Computed values

amorphous In-Zn oxide (In:Zn = 1:2), O atom (bonded to 2 In and 1 Zn; to 2 In and 2 Zn without the defect; 2.44 Å from the defect) at an O vacancy (charge +2; the missing O was bonded to 2 In and 2 Zn; nearest metals Zn at 1.9 Å, In at 1.9 Å, Zn at 2.0 Å, In at 2.5 Å and Zn at 3.0 Å) | DFT-r2SCAN (remark: such values missed their lab check; a learned potential made the glass) | ¹⁷O C_Q 4.02 MHz | quadrupolar asymmetry 0.35
formation of CH3C(O)CHCCH* and H* from adsorbed CH3C(O)CHCCH2 on (010)-oriented ScSi with Sc/Si surface termination (Miller indices for c < a < b) | r2SCAN+rVV10//rev-vdW-DF2 (remark: the same calculation in rev-vdW-DF2 missed its lab check) | transition-state energy relative to the adsorbed reactant 0.96 eV | apparent activation barrier, referenced to the gas-phase reactant -2.99 eV
α-cristobalite SiO2(101) with 4.9 F per nm², ligand transfer F* + AlF(CH3)2 → CH3* + AlF2(CH3), which hands CH3 to a top Si atom (originally bonded to 3 O and 1 F), 1.63 nm² cell | transition-state theory on ωB97M-V//r2SCAN+rVV10 (remark: r2SCAN+rVV10 missed its lab check on barriers; a higher saddle may lie on the way) | log10 of the rate of passing over the activation barrier in s⁻¹ per available site, gas reactant at 1 Torr, 150 °C -5.1 | log10 of the rate of passing over the activation barrier in s⁻¹ per available site, gas reactant at 1 Torr, 250 °C -4.2 | log10 of the rate of passing over the activation barrier in s⁻¹ per available site, gas reactant at 1 Torr, 350 °C -3.6 | log10 of the rate constant (s⁻¹) from the adsorbed state at 150 °C 0.2 | log10 of the rate constant (s⁻¹) from the adsorbed state at 250 °C 2.2 | log10 of the rate constant (s⁻¹) from the adsorbed state at 350 °C 3.6
cubic SrTiO3, Ag on the Sr site (Ag(Sr)), in the growth that favours it most, with chemical potentials relative to the elements of 0 eV for Ag and -6.15 eV for Sr | r2SCAN with HSE06 band edges (remark: not checked against measurements) | formation energy at the VBM for charge state +3 -0.27 eV | formation energy at the VBM for charge state +2 0.45 eV | formation energy at the VBM for charge state +1 0.99 eV | formation energy at the VBM for charge state -1 2.56 eV | formation energy for EF in the middle of the band gap 0.89 eV